Ge2InY2 (No. 127) by the RPA on formation and cohesion (on PBEsol's orbitals) (remark: from fcc In) → energy of formation from the elements within the RPA -0.78 eV/atom
LiYZr2O6 (Pmc21) by the RPA on formation and cohesion (on PBEsol's orbitals) (remark: from hcp Zr) → energy of formation from the elements within the RPA -3.49 eV/atom
Al2LiPt (No. 225) by the RPA on formation and cohesion (on PBEsol's orbitals) → energy of formation from the elements within the RPA -0.85 eV/atom
alpha-sodium azide by the RPA on formation and cohesion (on PBE's orbitals) → energy of formation from the elements within the RPA 0.04 eV/atom, atomisation energy per atom within the random phase approximation (RPA) 3.83 eV/atom; vs lab value: NaN3 (R-3m): formation enthalpy 0.0553 eV/atom
cesium iodate (CsIO3) (No. 31) by the RPA on formation and cohesion (on PBEsol's orbitals) → energy of formation from the elements within the RPA -1.02 eV/atom, atomisation energy per atom within the random phase approximation (RPA) 2.80 eV/atom; vs lab value: CsIO3 (phase not stated): formation enthalpy -525.9 kJ/mol (298 K)
Ca2HgPt2 (No. 71) by the RPA on formation and cohesion (on PBEsol's orbitals) → energy of formation from the elements within the RPA -0.80 eV/atom
γ''-NbNi3 (No. 139) by the RPA on formation and cohesion (on PBEsol's orbitals) → energy of formation from the elements within the RPA -0.27 eV/atom; vs lab value: NbNi3 (δ): formation enthalpy -130 kJ/mol
BaAl2Ge2 (I4/mmm) by the RPA on formation and cohesion (on PBEsol's orbitals) → energy of formation from the elements within the RPA -0.47 eV/atom, atomisation energy per atom within the random phase approximation (RPA) 3.57 eV/atom
NbNiSi (Pnma) by the RPA on formation and cohesion (on PBEsol's orbitals) → energy of formation from the elements within the RPA -0.71 eV/atom
palladium diantimonide (PdSb2) (No. 58) by the RPA on formation and cohesion (on PBEsol's orbitals) → energy of formation from the elements within the RPA -0.37 eV/atom, atomisation energy per atom within the random phase approximation (RPA) 3.34 eV/atom
BLi9N4 (No. 10) by the RPA on formation and cohesion (on PBEsol's orbitals) → energy of formation from the elements within the RPA -0.60 eV/atom, atomisation energy per atom within the random phase approximation (RPA) 3.31 eV/atom
La2PtSi3 (No. 191) by the RPA on formation and cohesion (on PBEsol's orbitals) → energy of formation from the elements within the RPA -1.01 eV/atom